Simulation summary

When I (space group P2/c, #13) (-1% biaxial strain in the (001) plane) is calculated with DFT-LDA, the min. optical phonon freq. at Γ (imag. as negative) is 35.51 1/cm.